Computed values

A neutral vacant indium site in InGa3AsSb3 [No. 8] (32-site supercell) was studied in PBEsol, where its density of states N(E) averaged over approximately EF ± 0.4 eV equals 0.407 states/eV per atom. Ti2SiGe3 [C2] was studied in vdW-DF2, where its density of states N(E) averaged over approximately EF ± 0.4 eV equals 0.385 states/eV per atom. Within r²SCAN+D3(BJ)-ATM, Sc substituting for Sr (site 1 of 2) in α-SrSiO3 [C2/c] (1 in 6) (remark: doubtful: it includes the strain energy of another functional's geometry) is found to have a substitutional energy of 2.29 eV. The (100) facet of YCuS2 [No. 62] (film 6.6 angstroms in thickness) was studied in PBEsol, where its CBM depth below vacuum equals 3.51 eV.